Calculated properties

* α-cristobalite SiO2(101) with 4.9 F per nm², after replacing 1.2 O per nm² by 2 F each, 1.63 nm² cell: r2SCAN+rVV10 number of back bonds broken in the simulation cell 0.0
* HBr-adsorbed InP(110) (surface density 4.1 HBr nm⁻², no preadsorbed species), surface unit cell of 1.47 nm²: r2SCAN+rVV10 number of back bonds broken in the simulation cell 0.0
* a rearranged form of amorphous Si3N4 with NH2 and NH, after replacing 3.4 NH2 per nm² by Br, 1.16 nm² cell: r2SCAN+rVV10 (remark: a rebuilt layer, which a real surface needn't reach; one patch of a glass that a learned potential made) number of back bonds broken in the simulation cell 1
* aluminum (111) surface, bare before adsorption, with 10.9 × 10¹⁴ Cl atoms/cm² adsorbed, surface unit cell of 0.83 nm²: r2SCAN+rVV10 (remark: a rebuilt layer, which a real surface needn't reach) number of back bonds broken in the simulation cell 17
* initially bare Cu(111), after adsorbing 1.5 F per nm², 0.66 nm² cell: r2SCAN+rVV10 number of back bonds broken in the simulation cell 0.0
* fluorinated bixbyite In2O3(111) with 3.4 μ-F per nm², after each of 1.1 O per nm² was exchanged for 2 F, surface unit cell of 1.78 nm²: r2SCAN+rVV10 number of back bonds broken in the simulation cell 0.0
* a rearranged form of bare β-Ga2O3(010), after adsorbing 10.2 HF per nm², 1.37 nm² cell: r2SCAN+rVV10 (remark: a rebuilt layer, which a real surface needn't reach) number of back bonds broken in the simulation cell 16
* initially bare Ir(111), after adsorbing 5.2 Cl per nm², 0.76 nm² cell: r2SCAN+rVV10 number of back bonds broken in the simulation cell 0.0
* initially bare Mo(100), after adsorbing 20.2 Cl per nm², 0.79 nm² cell: r2SCAN+rVV10 (remark: a rebuilt layer, which a real surface needn't reach; r2SCAN+rVV10's magnetism here may be an artefact) number of back bonds broken in the simulation cell 22
* germanium (100) surface, initially bare with p(2×2) buckled dimers, with 15.6 × 10¹⁴ F atoms/cm² adsorbed, surface unit cell of 1.28 nm²: r2SCAN+rVV10 (remark: a rebuilt layer, which a real surface needn't reach) number of back bonds broken in the simulation cell 8
* initially bare Si0.5Ge0.5(100), with buckled dimers (p(2×2)), after adsorbing 3.3 F per nm², 1.23 nm² cell: r2SCAN+rVV10 (remark: one random arrangement of the alloy) number of back bonds broken in the simulation cell 0.0
* initially clean m-HfO2(001) after O → 2 Cl exchange at 2.8 O/nm² (rearranged structure), surface unit cell of 1.05 nm²: r2SCAN+rVV10 (remark: a rebuilt layer, which a real surface needn't reach) number of back bonds broken in the simulation cell 4
* hydroxylated anatase TiO2(001), with 4.7 terminal OH per nm², after replacing 3.1 OH per nm² by Cl, 1.28 nm² cell: r2SCAN+rVV10 number of back bonds broken in the simulation cell 0.0
* rearranged OH-terminated amorphous Al2O3 with 5.4 OH/nm² replaced by F, surface unit cell of 1.11 nm²: r2SCAN+rVV10 (remark: a rebuilt layer, which a real surface needn't reach; one patch of a glass that a learned potential made) number of back bonds broken in the simulation cell 1
* platinum (111) surface, bare before adsorption, with 1.2 × 10¹⁴ H atoms/cm² adsorbed, surface unit cell of 0.80 nm²: r2SCAN+rVV10 (remark: r2SCAN+rVV10's magnetism here may be an artefact) number of back bonds broken in the simulation cell 0.0
* NiAl (110) surface, bare before adsorption, with 17.3 × 10¹⁴ Cl atoms/cm² adsorbed, surface unit cell of 0.92 nm²: r2SCAN+rVV10 (remark: a rebuilt layer, which a real surface needn't reach) number of back bonds broken in the simulation cell 22
* hydroxylated monoclinic ZrO2(-111), with 4.5 bridging OH per nm², after replacing 0.8 OH per nm² by F, 1.33 nm² cell: r2SCAN+rVV10 number of back bonds broken in the simulation cell 0.0
* AlN (10-10) surface, bare before adsorption, with 13.0 × 10¹⁴ H atoms/cm² adsorbed, surface unit cell of 0.93 nm²: r2SCAN+rVV10 number of back bonds broken in the simulation cell 0.0
* initially bare Ru(0001), after adsorbing 4.0 S per nm², 0.76 nm² cell: r2SCAN+rVV10 number of back bonds broken in the simulation cell 0.0
* rearranged form of bare C54-TiSi2(001), after adsorbing 11.5 Cl per nm², surface unit cell of 1.57 nm²: r2SCAN+rVV10 (remark: a rebuilt layer, which a real surface needn't reach) number of back bonds broken in the simulation cell 34
* initially clean GaN(10-10) with 4.1 nm⁻² of N replaced, each by 3 Cl, surface unit cell of 0.99 nm²: r2SCAN+rVV10 (remark: a rebuilt layer, which a real surface needn't reach) number of back bonds broken in the simulation cell 2
* initially bare cubic TaN(100), after adsorbing 15.6 Cl per nm², 0.77 nm² cell: r2SCAN+rVV10 (remark: a rebuilt layer, which a real surface needn't reach; r2SCAN+rVV10's magnetism here may be an artefact; the slab may be too thin; the starting surface has a lower form) number of back bonds broken in the simulation cell 16
* initially bare wurtzite ZnO(10-10), after adsorbing 1.5 HCl per nm², 1.34 nm² cell: r2SCAN+rVV10 number of back bonds broken in the simulation cell 0.0
* monolayer MoS2, after adsorbing 2.9 Cl per nm², 1.40 nm² cell: r2SCAN+rVV10 (remark: a rebuilt layer, which a real surface needn't reach; this coverage is unstable against its neighbours, or a lower structure was missed) number of back bonds broken in the simulation cell 6
* surface formed by adsorbing HCl on bare rutile SnO2(110) at an areal density of 2.3 nm⁻², surface unit cell of 1.29 nm²: r2SCAN+rVV10 (remark: sensitive to the slab's thickness) number of back bonds broken in the simulation cell 0.0
* rhodium (111) surface, bare before adsorption, with 12.1 × 10¹⁴ H atoms/cm² adsorbed, surface unit cell of 0.75 nm²: r2SCAN+rVV10 (remark: its electronic state is in doubt; r2SCAN+rVV10's magnetism here may be an artefact) number of back bonds broken in the simulation cell 0.0
* silicon (111) surface, initially bare with a (2×2) adatom and rest-atom structure, with 5.2 × 10¹⁴ H atoms/cm² adsorbed, surface unit cell of 1.53 nm²: r2SCAN+rVV10 (remark: a rebuilt layer, which a real surface needn't reach) number of back bonds broken in the simulation cell 7
* restructured hydroxylated hexagonal La2O3(0001) carrying OH, following ligand exchange of 0.8 OH nm⁻² for Br, surface unit cell of 1.20 nm²: r2SCAN+rVV10 number of back bonds broken in the simulation cell 0.0
* initially clean MgO(100) with 5.7 nm⁻² of O replaced, each by 2 Br, surface unit cell of 1.41 nm²: r2SCAN+rVV10 (remark: a rebuilt layer, which a real surface needn't reach) number of back bonds broken in the simulation cell 8
* tungsten (110) surface, bare before adsorption, with 14.2 × 10¹⁴ F atoms/cm² adsorbed, surface unit cell of 0.85 nm²: r2SCAN+rVV10 number of back bonds broken in the simulation cell 0.0
* clean C(100)-(2×1) surface of diamond, with symmetric dimers, after uptake of 7.9 F atoms/nm², surface unit cell of 1.01 nm²: r2SCAN+rVV10 (remark: r2SCAN+rVV10's magnetism here may be an artefact) number of back bonds broken in the simulation cell 0.0